| formula | symmetry | functional | refractive index extrapolated to infinite wavelength | high-frequency dielectric constant ε$_∞$ | refractive index at a wavelength of 589 nm | long-wavelength birefringence | 589 nm birefringence | V$_d$ |
|---|---|---|---|---|---|---|---|---|
| C$_{30}$H$_{28}$N$_4$ | P$\bar{1}$ | r2SCAN+rVV10 shifted to the HSE06 gap | 1.83 | 3.34 | 1.89 | 0.476 | 0.575 | 15 |